{"formula": "AgPdSrSb2", "sg": "P4/nmm, tetragonal", "xc": "r2SCAN", "volume-specific absorption cross-section σ_abs/V of a small sphere in H₂O (400–700 nm) [μm²/μm³]": 20, "volume-specific absorption cross-section σ_abs/V of a small sphere in H₂O (700–1350 nm) [μm²/μm³]": 9.3}
{"formula": "Hf2Li5F13", "sg": "C2/m, monoclinic", "xc": "r2SCAN shifted to the HSE06 gap", "photon energy at which the direct absorption coefficient reaches 1 μm⁻¹ [eV]": 9.47, "theoretical optical absorption onset relative to Eg [eV]": 0.16, "photon energy at which the direct absorption coefficient reaches 10 μm⁻¹ [eV]": 9.89, "α_dir(589 nm) [per μm]": 0.00, "maximum theoretical PV efficiency for a 0.5-micrometer-thick absorber (direct absorption only) [%]": 0.0}
{"formula": "Bi3Al3Y10", "sg": "P-62m, hexagonal", "xc": "r2SCAN", "product of resistivity and electron mean free path along the least favourable axis [×10⁻¹⁶ Ω m²]": 50.5, "spin polarization of the current [%]": 14}
{"formula": "YFeCo3B", "sg": "P6/mmm", "xc": "r2SCAN", "Y-4d N(EF) per eV per Y atom": 0.34, "Fe-3d N(EF) per eV per Fe atom": 0.38, "Co-3d N(EF) per eV per Co atom": 0.95, "B-2p N(EF) per eV per B atom": 0.16}